Relaxed structures from a DFT study of Cl on Te's site in CdTe (F-43m)

They can include metastable forms and reference structures, such as a clean host or a free molecule. Learned potentials proposed many of the starting structures, and made any amorphous part.

A periodic cell (Cd128ClTe127, charge +1), relaxed in r2SCAN:
256
Lattice="-13.1149 13.1149 13.1149 13.1149 -13.1149 13.1149 13.1149 13.1149 -13.1149" pbc="T T T"
Cd 13.109 9.831 -9.818
Cd 9.83 13.114 -9.829
Te 14.756 8.194 -8.192
Te 11.472 11.478 -8.192
Cd 6.562 6.565 -6.557
Cd 13.113 6.556 -6.554
Cd 9.835 9.834 -6.554
Cd 6.558 13.111 -6.559
Te 14.754 4.918 -4.918
Te 4.921 8.202 -4.92
Te 11.468 8.19 -4.916
Te 8.196 11.475 -4.918
Te 4.921 14.749 -4.915
Cd 13.118 3.28 -3.277
Cd 19.665 3.284 -3.279
Cd 9.826 6.548 -3.28
Cd 3.283 6.575 -3.273
Cd 16.395 6.556 -3.282
Cd 6.558 9.84 -3.277
Cd 13.112 9.833 -3.284
Cd 3.281 13.109 -3.276
Cd 9.835 13.116 -3.282
Cd 6.562 16.386 -3.279
Cd 3.278 19.633 -3.279
Te 1.669 21.337 -1.664
Te 14.756 1.646 -1.632
Te 21.305 1.644 -1.634
Te 4.91 4.909 -1.647
Te 11.47 4.914 -1.64
Te 18.031 4.922 -1.634
Te 1.637 8.202 -1.636
Te 8.192 8.192 -1.64
Te 14.751 8.194 -1.644
Te 4.925 11.477 -1.632
Te 11.472 11.473 -1.644
Te 1.641 14.749 -1.636
Te 8.201 14.753 -1.634
Te 4.923 18.027 -1.634
Cd 0 0 0.039
Cd 13.118 0.002 0.001
Cd 19.665 0 0.006
Cd 3.276 3.263 -0.016
Cd 9.83 3.275 -0.004
Cd 16.392 3.288 0.01
Cd 0 6.564 0.005
Cd 6.553 6.552 -0.004
Cd 13.115 6.552 -0.007
Cd 3.28 9.84 0.001
Cd 9.83 9.837 -0.007
Cd -0.002 13.111 0.001
Cd 6.566 13.113 0.01
Cd 3.278 16.386 0.006
Te 14.754 -1.639 1.64
Te -1.645 1.644 1.646
Te 4.91 1.631 1.631
Te 11.47 1.638 1.635
Te 18.031 1.644 1.644
Te 1.638 4.903 1.625
Te 8.192 4.914 1.636
Te -1.645 8.198 1.644
Te 4.917 8.192 1.635
Te 11.47 8.192 1.634
Te 1.639 11.475 1.64
Te 4.922 14.753 1.644
Te 1.64 18.048 1.625
Te -1.632 21.32 1.631
Te 1.639 -1.639 1.658
Te 14.753 4.933 1.654
Te 8.211 11.475 1.654
Cd 13.115 9.837 3.24
Cd 6.562 -3.278 3.286
Cd 13.113 -3.275 3.278
Cd 3.283 0.005 3.297
Cd 9.826 -0.001 3.27
Cd 16.395 -0.004 3.278
Cd 0 3.284 3.286
Cd 6.553 3.275 3.273
Cd 13.115 3.272 3.274
Cd 19.668 3.284 3.283
Cd 3.277 6.548 3.269
Cd -3.285 6.561 3.283
Cd 9.831 6.553 3.275
Cd 16.391 6.573 3.295
Cd 0.003 9.834 3.278
Cd 6.55 9.837 3.274
Cd -3.272 13.114 3.274
Cd 3.275 13.117 3.278
Cd 9.851 13.112 3.295
Cd 0.001 16.403 3.269
Cd 6.562 16.39 3.283
Cd -3.275 19.676 3.273
Cd 3.278 19.667 3.286
Te 14.756 -4.913 4.915
Te 4.921 -1.642 4.923
Te 11.468 -1.637 4.911
Te 18.04 -1.641 4.911
Te 1.637 1.642 4.923
Te 8.192 1.638 4.914
Te 14.751 1.634 4.915
Te 21.307 1.644 4.919
Te -1.645 4.922 4.919
Te 4.917 4.914 4.913
Te 11.47 4.912 4.913
Te 18.025 4.927 4.926
Te -4.927 8.205 4.926
Te 1.641 8.19 4.911
Te 8.19 8.192 4.913
Te 14.724 8.222 4.944
Te 11.5 11.446 4.944
Te -1.635 11.478 4.915
Te 4.912 11.473 4.915
Te 8.205 14.746 4.926
Te -4.912 14.759 4.913
Te 1.637 14.761 4.911
Te -1.639 18.037 4.913
Te 4.922 18.029 4.919
Te -4.914 21.313 4.914
Cd 13.109 -6.539 6.553
Cd 3.281 -3.282 6.563
Cd 9.835 -3.275 6.556
Cd 16.396 -3.273 6.555
Cd -0.003 0.003 6.563
Cd 6.558 0.002 6.561
Cd 13.111 -0.006 6.555
Cd -3.288 3.288 6.559
Cd 3.28 3.28 6.561
Cd 9.83 3.272 6.558
Cd 16.398 3.261 6.553
Cd 13.115 6.518 6.558
Cd 0.003 6.556 6.556
Cd 6.55 6.552 6.558
Cd -3.261 9.831 6.553
Cd 3.272 9.833 6.555
Cd 9.796 9.837 6.558
Cd -6.518 13.115 6.558
Cd 0.005 13.118 6.555
Cd 6.539 13.12 6.553
Cd -3.272 16.399 6.558
Cd 3.274 16.395 6.556
Te 14.754 -8.178 8.197
Te 4.924 -4.925 8.195
Te 11.472 -4.913 8.199
Te 1.639 -1.639 8.197
Te 8.196 -1.639 8.197
Te 14.754 -1.639 8.197
Te -1.647 1.646 8.195
Te 4.925 1.646 8.199
Te 11.472 1.634 8.195
Te -4.933 4.933 8.198
Te 1.639 4.918 8.197
Te 8.211 4.933 8.196
Te 14.754 4.899 8.197
Te -8.222 8.222 8.227
Te -1.635 8.194 8.199
Te 4.912 8.194 8.195
Te 11.5 8.222 8.167
Te -4.9 11.476 8.197
Te 1.639 11.475 8.197
Te 8.177 11.475 8.197
Te -1.635 14.757 8.195
Te 4.912 14.757 8.199
Te -4.933 18.018 8.196
Cd 13.115 -9.797 9.836
Cd 9.83 -6.55 9.836
Cd 6.558 -3.281 9.833
Cd 13.111 -3.273 9.839
Cd 3.281 0.003 9.831
Cd 9.835 -0.004 9.838
Cd -0.002 3.28 9.833
Cd 6.566 3.288 9.835
Cd 13.109 3.261 9.841
Cd -3.272 6.552 9.836
Cd 3.275 6.556 9.838
Cd 9.852 6.573 9.834
Cd -6.518 9.836 9.836
Cd 0.005 9.833 9.839
Cd 6.539 9.831 9.841
Cd -3.261 13.12 9.841
Cd 3.272 13.118 9.839
Cd 9.796 13.114 9.836
Cd -6.574 16.378 9.834
Cd 13.072 9.793 9.879
Cd -9.794 13.157 9.879
Te 11.47 -8.191 11.481
Te 8.192 -4.917 11.48
Te 4.921 -1.637 11.471
Te 11.468 -1.642 11.483
Te 1.641 1.642 11.471
Te 8.201 1.644 11.475
Te -1.639 4.914 11.481
Te 4.922 4.922 11.475
Te 11.483 4.927 11.468
Te -4.912 8.192 11.481
Te 1.637 8.19 11.483
Te 8.205 8.205 11.468
Te -8.222 11.446 11.45
Te -1.635 11.473 11.479
Te 4.912 11.478 11.479
Te 11.5 11.505 11.45
Te -4.927 14.746 11.468
Cd 9.831 -9.832 13.119
Cd 6.553 -6.554 13.121
Cd 3.283 -3.284 13.097
Cd 9.826 -3.278 13.124
Cd -0.005 0.005 13.097
Cd 6.562 0 13.108
Cd -3.275 3.275 13.121
Cd 3.278 3.284 13.108
Cd 9.84 3.284 13.111
Cd 0.001 6.548 13.125
Cd -6.554 6.553 13.119
Cd 6.563 6.561 13.111
Cd 13.117 6.573 13.099
Cd -3.272 9.837 13.12
Cd 3.275 9.834 13.116
Cd 9.852 9.839 13.099
Cd -6.574 13.112 13.099
Cd -9.837 9.836 13.154
Te 1.639 -1.639 14.736
Te 4.923 1.644 14.749
Te -4.933 11.475 14.74
Te 8.211 11.476 14.74
Te 8.193 -8.193 14.758
Te 4.91 -4.91 14.763
Te 8.182 -1.639 14.769
Te -1.632 1.631 14.763
Te 11.476 1.644 14.75
Te -4.915 4.914 14.758
Te 1.64 4.903 14.769
Te 8.2 4.922 14.751
Te -8.192 8.192 14.761
Te -1.639 8.192 14.759
Te 4.922 8.198 14.75
Cd 6.541 -3.276 16.41
Cd 3.278 0 16.355
Cd 0.002 3.263 16.41
Cd 6.561 3.283 16.39
Cd -3.275 6.552 16.398
Cd 3.278 6.564 16.388
Cd 6.566 9.837 16.384
Te -1.632 4.909 18.041
Te 4.923 4.924 18.028
Te -4.914 8.192 18.034
Te 4.892 -1.61 18.059
Te 1.669 1.614 18.058
Cd 3.321 -3.321 19.63
Cd -0.043 0.043 19.63
Cd 6.541 -6.542 19.675
Cd -3.263 3.263 19.675
Cd 3.278 3.318 19.673
Cd -6.549 6.548 19.674
Cl 1.639 -1.639 21.312
Te -1.615 1.614 21.342
Te 4.893 1.614 21.282
Te -4.904 4.903 21.312
Te 1.609 1.614 24.565
